Calculated properties

Within LAK + Boltzmann transport with a constant mean free path, NiAs-type LaI (r2SCAN-relaxed structure) (remark: not checked against measurements; the structure isn't fully relaxed; without dispersion, so weakly bound layers or chains may lie too far apart) is found to have a transverse orbital magnetoresistance Δρ/ρ (averaged over three axes, with field times mean free path at 100 T nm) of 3.8 %, a transverse orbital magnetoresistance Δρ/ρ (averaged over three axes, with field times mean free path at 1000 T nm) of 140 %, a longitudinal orbital magnetoresistance Δρ/ρ (averaged over three axes, with field times mean free path at 100 T nm) of 1.3 % and a longitudinal orbital magnetoresistance Δρ/ρ (averaged over three axes, with field times mean free path at 1000 T nm) of 20 %.

Within r2SCAN+rVV10, a free-standing (0001) film of 4 cation layers cut from hexagonal (P-3m1) La2O3 (2×2 slab supercell, top and bottom each binding 7 H2O per 53 Å² cell, (hkl) in the 3.9 × 3.9 × 6.1 Å setting) (remark: not checked against measurements; the film left that phase as it relaxed, and what it became depends on the search; the phase may yet survive in DFT) is found to have an excess energy per surface area (mean of both faces, relative to the crystal and free H2O at 0 K) of -1.543 J/m² and an energy relative to the bulk hexagonal (P-3m1) phase and free H2O at 0 K of -643.2 meV per cation.

Within PBEsol on HSE06 geometries, S_N in β-Si3N4 (charge -2, spin 1/2, on the N site with 3 Si at a mean 1.74 Å, about C1 symmetry, nucleus: Si with 4 N at 1.69 to 1.75 Å, 5.46 Å from the atom with the most spin) (remark: this charge is never the stable one; the isotropic part lacks core polarization) is found to have an isotropic ²⁹Si hyperfine coupling a of -21.0 MHz and an axial ²⁹Si hyperfine coupling b (A∥ = a + 2b) of -1.08 MHz.

the process FeOF2(g) + e⁻ → FeOF(g) + F⁺(g) + 2e⁻ was studied in CCSD(T)//ωB97X-D3(BJ) (remark: not checked against measurements; some of this molecule's thresholds have a large triples correction; a ground state's spin is unsure), where its thermochemical threshold energy at 0 K equals 20.88 eV.

The nearest metal to an H on metal at an O vacancy holding one H (charge +1) in amorphous In-Ga-Zn oxide (In:Ga:Zn = 3:2:1) was studied in LAK ΔSCF on r2SCAN geometries (remark: not checked against measurements; a learned potential made the glass; some sites include a lasting rearrangement of the glass), where its scatter (1σ) of the core-level In 3d binding-energy shift (over 5 sites where that is In) equals 0.36 eV.

Within PBEsol + Boltzmann transport, Pt7Cu (Fm-3m, cubic) (remark: the same calculation in r2SCAN missed its lab check) is found to have a phonon-limited resistivity at 295 K of 8.02 μΩ cm, a phonon-limited resistivity at 373 K of 10.2 μΩ cm and a phonon-limited resistivity at 673 K of 18.1 μΩ cm.

Si_Hf in HfZrO4 (Pc, monoclinic) (polar orthorhombic phase, Hf and Zr in alternate (001) planes, charge -1, spin 1/2, about C1 symmetry, nucleus: O with 2 Zr at 2.06 to 2.14 Å and 1 Hf at 2.09 Å, 2.8 Å from the atom with the most spin) was studied in HSE06, where its isotropic ¹⁷O hyperfine coupling a equals -24.9 MHz, its axial ¹⁷O hyperfine coupling b (A∥ = a + 2b) equals -3.52 MHz, its quadrupole coupling eQVzz/h of ¹⁷O equals 1.45 MHz, its field-gradient asymmetry η equals 0.88, its net spin on the atom (in its Voronoi cell) equals 0.041 electrons and its net s spin on the atom (in its PAW sphere) equals 0.003 electrons.

Within TASK on r2SCAN+rVV10 geometries, a shorted capacitor of wurtzite Al0.75Sc0.25N (0001) between Ti-ended TiB2(0001) electrodes (8 cation planes thick, ordered alloy with zigzag chains of the rarer cation, AlB2-type TiB2 strained to fit the film, abrupt single-domain model) (remark: not checked against measurements; the electrode is strained by up to 6.8%) is found to have an out-of-plane electric field in the film (negative if it opposes the polarization) of 3.1 MV/cm.

Within HSE06, Sc_Si in diamond cubic Si (total magnetic moment 0 μB for q = +1 and 1 μB for q = 0, metastable configuration at q = +1) (remark: a lower electronic state was found; one charge would lose its carrier to a band; one vibration describes it poorly; such barriers missed their lab check, and real ones can be far lower) is found to have a classical capture barrier from the configuration-coordinate curves (hole capture at charge 0) of 0.11 eV and a Marcus capture barrier (hole capture at charge 0) of 0.08 eV.

The reaction O-[C4H12NSi]* + HfCpCl3 → O-Hf(C5H5)Cl2* + [C4H12NSi]Cl (HfCpCl3 = trichloro(cyclopentadienyl)hafnium) at a full inhibitor layer of bis(dimethylamino)dimethylsilane (bound by SiMe2(NMe2)2 + H* → SiC4H12N* + C2H7N; 1.7 per nm²) on amorphous HfO2 surface with an OH density of 6.7 nm⁻² (surface cell area 1.19 nm², p = 10 Pa) was studied in transition-state theory on r2SCAN+rVV10 (remark: not checked against measurements; an unconfirmed saddle; one patch of a glass that a learned potential made; with estimated vibrations), where its log10 of the prefactor of the reaction from the adsorbed state in s⁻¹ (250 °C) equals 12.0 and its log10 of the rate constant of the reaction from the adsorbed state in s⁻¹ (250 °C) equals -7.0.

An In atom (bonded to 5 O; 3.98 Å from the defect) at interstitial H (charge +1; as a hydroxyl; nearest metals Zn at 2.2 Å, Zn at 2.3 Å, In at 2.4 Å, Zn at 2.8 Å and In at 2.9 Å) in amorphous In-Zn oxide (In:Zn = 1:1) was studied in HSE06 on r2SCAN geometries (remark: such values missed their lab check, which had only other elements; a learned potential made the glass), where its quadrupole coupling C_Q of ¹¹⁵In equals -314 MHz.

the aqueous cleavage of the Si-H bond of SiH-H on an edge of a ten-atom cage cut from silicon and capped with H, as on a (100) face (a cluster model of silicon) by water (3 additional explicit water molecules, pure water, direct pathway without an adduct) was studied in ωB97M-V/SMD//B3LYP-D4 (remark: this method missed its lab check), where its Gibbs energy barrier at 25 °C (largest rise from the reactants or any minimum reached first) equals 134.1 kJ/mol and its log10 of the Eyring rate per bond in s⁻¹ (25 °C, in pure water) equals -10.7.

An In atom (bonded to 6 O; 3.34 Å from the defect) at interstitial H (charge -1; as H on metal; nearest metals Zn at 1.5 Å, Ga at 2.1 Å, In at 3.3 Å, Zn at 3.4 Å and Ga at 3.5 Å) in amorphous mixed oxide of indium, gallium and zinc in the atomic proportions 1:2:1 was studied in r2SCAN (remark: such values missed their lab check, which had only other elements; a learned potential made the glass; usually not the lowest form at this charge; includes a lasting rearrangement of the glass), where its quadrupole coupling C_Q of ¹¹⁵In equals 179 MHz and its field-gradient asymmetry η equals 0.62.

Within HSE06 ΔSCF on r2SCAN geometries, a Zn atom (neighbours O at 1.88, 1.90 and 1.91 Å; nearest metal Zn at 2.79 Å; 2.65 Å from the defect) at an O vacancy (charge +2; the missing O was bonded to 1 In, 1 Ga and 1 Zn; nearest metals In at 2.2 Å, Zn at 2.7 Å, Ga at 2.8 Å, Zn at 3.0 Å and Zn at 3.2 Å) in amorphous InGaZnO4 of low density (5.24 g/cm³) (remark: not checked against measurements; a learned potential made the glass; without the cell's charged background, about 0.2 eV higher per unit of positive charge) is found to have a core-level Zn 2p binding-energy shift (relative to its element's mean in the defect-free film) of 0.24 eV.

Within PBE0-D3(BJ)/SMD//B3LYP-D4, the aqueous cleavage of the Si-O bond of Si(OSi(OH)3)2F-OSi(OH)3 (a cluster model of SiO2) by HF2⁻ (3 further explicit waters, etchant at 1 mol/L, associative path) (remark: this method missed its lab check) is found to have a Gibbs energy of the product complex relative to the separated reactants (25 °C) of 1.0 kJ/mol.

O_i in sellaite (MgF2) (optimal growth conditions for doping, O at -1.1 eV on a chemical-potential scale where the pure element is 0) was studied in r2SCAN with HSE06 band edges (remark: a lower state may be missing; the guest may have taken a host atom's site; not checked against measurements), where its formation energy with Fermi level at valence band top (charge -2) equals 15.24 eV.

wurtzite AlN doped with 8.33% In on the cation sites ((0001) growth plane, -3% biaxial strain, one quasi-random Al44In4N48 simulation cell, free of domain walls) was studied in r2SCAN+rVV10, where its clamped-ion piezoelectric constant e33 equals -0.62 C/m², its internal-strain part of the piezoelectric constant e33 equals 1.59 C/m² and its clamped-ion elastic constant C33 equals 527 GPa.

the gas-phase ion-pair formation e⁻ + GeH2(iBu) → GeH2⁻ + iBu⁺ (rearranged) + e⁻ was studied in PBE0-D3(BJ)//ωB97X-D3(BJ) (remark: not checked against measurements), where its thermochemical threshold energy at 0 K equals 7.39 eV.

Within r2SCAN ΔSCF on r2SCAN+rVV10 geometries, an F atom (bonded to C of the surface) of reacted ClF3 (split into ClF (with no bond to the surface), CH3F (with CH3 from the slab, with no bond to the surface) and F (on Si)) on α-cristobalite SiO2(101) surface with 4.9 Si-CH3 groups per nm² (adsorbed at a surface density of 0.61 × 10¹⁴ per cm²) (remark: its lab check passed, but had no case like this; other products may be lower) is found to have a core-level F 1s binding energy (from the vacuum level of the adsorbate-free surface, calibrated to one measured line) of 691.44 eV.

Within rev-vdW-DF2, the band of the C-H stretch of CH bonded to two C and Cu (one mode per cell) at the reacting site after the step aniline → NHPh* + H* (aniline dissociates at a bond to H) on pristine Cu(111) (0.9 nm² surface cell) (remark: not checked against measurements; the product may have lower forms) is found to have an infrared intensity (per cell, field normal to the surface) of 0.3 km/mol.

Within ωB97M-V/SMD//B3LYP-D4, the first transition state in the aqueous cleavage of the Si-O bond of Si(CH=CH2)(OH)2-OSiH3 (a cluster model of a low-k film or a silane's monolayer) by water (3 further explicit waters, in pure water, associative path; at this point: Si-O forms and 2 H transfers) is found to have a Si-O Wiberg bond order (bond to the leaving group) of 0.52, an intrinsic atomic orbital charge on the central Si of 1.76 e, an intrinsic atomic orbital charge on the leaving O of -1.04 e and a Si-O Wiberg bond order (forming bond) of 0.51.

LuCuSi (P63/mmc, hexagonal) (r2SCAN-relaxed structure) was studied in HSE06 + Boltzmann transport with a constant mean free path (remark: the same calculation in r2SCAN missed its lab check; the mean Hall coefficient's sign depends on the scattering that is assumed), where its ordinary weak-field Hall coefficient at 295 K (negative if electron-like) (field along a) equals 0.779 ×10⁻¹⁰ m³/C, its ordinary weak-field Hall coefficient at 295 K (negative if electron-like) (field along c) equals -6.76 ×10⁻¹⁰ m³/C and its ordinary weak-field Hall coefficient at 295 K (negative if electron-like) (averaged over directions) equals -1.74 ×10⁻¹⁰ m³/C.

Within harmonic transition-state theory on r2SCAN+rVV10//rev-vdW-DF2, the dissociation of adsorbed CH3CHCH2 into adsorbed CH3CHCH and adsorbed H on the Ru/Si-terminated (110) surface of CsCl-type RuSi (remark: the same calculation in rev-vdW-DF2 missed its lab check on barriers) is found to have a log10 of the forward rate constant in s⁻¹ (200 °C) of 4.9, a log10 of the forward rate constant in s⁻¹ (300 °C) of 6.3, a log10 of the forward rate constant in s⁻¹ (400 °C) of 7.3, a log10 of the backward rate constant in s⁻¹ (300 °C, per site at unit coverages) of 6.6 and a log10 of the reaction probability per collision from the gas (300 °C) of -2.5.

gaseous SnF4(CO) (name: carbonyltetrafluorotin) was studied in ωB97M-V without VV10//ωB97X-D3(BJ) (remark: not checked against measurements), where its mean static electronic polarizability equals 6.93 Å³.

Within r2SCAN ΔSCF, a Ti atom (bonded to 1 O at 1.78 Å and 5 N at 2.08 to 2.38 Å; bonded to the added O; 0.3 Å outside the electrode's outer plane) at interstitial O (2.0 Å into the amorphous SiO2 from the electrode's outer plane) in a stack of TiN(001)/a-SiO2/TiN(001) MIM structure with 1.7 added oxygen atoms per nm² (remark: atoms' shifts narrowly missed their lab check; one small model of the interface) is found to have a core-level Ti 2p binding-energy shift (relative to the same atom without the defect) of 0.79 eV.

Within DD-RSH-CAM, Ru_i in zinc-blende AlP (F-43m, cubic) is found to have a distance from the Ru atom to its nearest neighbour, Al (charge +2) of 2.53 Å, a distance from the Ru atom to its nearest neighbour, Al (charge +1) of 2.49 Å and a distance from the Ru atom to its nearest neighbour, Al (charge 0) of 2.46 Å.

Within r2SCAN+rVV10, the reaction C(CH3)3* → H* + CH2C(CH3)2(g) (β-hydride elimination; the group's β H atom goes to a surface Ge atom that is two bonds from its site) at the two atoms of one dimer (Ge-C(CH3)3 and Ge-H) on otherwise clean silicon (001)-(2×1) surface whose top atomic layer is germanium (2.36 nm² supercell) (remark: not checked against measurements; a spin crossing wasn't calculated; a state with two lone dangling bonds may have a lower, spin-polarized form) is found to have an activation barrier of 1.90 eV, a reverse barrier (from the adsorbed products) of 1.07 eV and an overall barrier (largest rise from any state to a later one, desorption included) of 1.90 eV.

wurtzite AlN with B on 4.17% of the cation sites and Gd on 4.17% of the cation sites (stress-free, one quasi-random Al44B2Gd2N48 cell, single domain) was studied in LDA (remark: not checked against measurements), where its elastic constant C11 equals 371 GPa, its elastic constant C12 equals 144 GPa, its elastic constant C13 equals 120 GPa, its elastic constant C33 equals 356 GPa and its elastic constant C44 equals 107 GPa.

Within HISS, interstitial H in amorphous In-Ga-Zn oxide (In:Ga:Zn = 3:1:2) (168-atom sample no. 4, Fermi level at the conduction band minimum, against ½H2) (remark: a learned potential made the glass; not checked against measurements; includes a lasting rearrangement of the glass) is found to have a formation energy at the most stable site (charge -1, as a hydroxyl beside two trapped electrons) of -0.30 eV.

Within scalar-relativistic r2SCAN, the Ru + Au system (two neutral atoms in free space) (energetically lowest electronic state obtained) is found to have an energy of the next electron configuration found above the lowest (0.4 Å apart) of 0.16 eV, an energy of the next electron configuration found above the lowest (0.45 Å apart) of 0.18 eV, an energy of the next electron configuration found above the lowest (0.5 Å apart) of 0.57 eV, an energy of the next electron configuration found above the lowest (0.6 Å apart) of 0.04 eV, an energy of the next electron configuration found above the lowest (0.7 Å apart) of 0.17 eV and an energy of the next electron configuration found above the lowest (0.8 Å apart) of 0.50 eV.

Within HSE06 on r2SCAN geometries, SnO2 (P42/mnm) with F on 3.12% of the O sites (1.7×10²¹ cm⁻³) (periodic array of neutral dopants, at the undoped r2SCAN lattice, no spin-orbit coupling) (remark: not checked against measurements) is found to have a Fermi level above the conduction band edge (undoped host with as many electrons in jellium) of 1.672 eV.

Within PBEsol, Al (Fm-3m, cubic) (under [111] uniaxial tensile stress) (remark: not checked against measurements; in r2SCAN an instability sets in before the peak) is found to have an engineering tensile strain at the peak stress of 30 %.